Calculated properties

compound; space group; system; functional; remark; mean transverse strain [%]
NbMoN2; P-3m1, trigonal; -1% uniaxial strain along [0001]; GGA-PBE; -; 0.251
NaCuSe; P4/nmm, tetragonal; -1.2% uniaxial strain along [110]; GGA-PBEsol; doubtful; 0.473